Cr3Fe3Ir2N2 (Fmmm, No. 69) by PET-OMat-S (machine-learned potential) (remark: doubtful: the cell and its end members may not have kept one structure) → ΔE_mix vs. Pm-3m Cr3IrN and Pm-3m Fe3IrN -6.126 meV/atom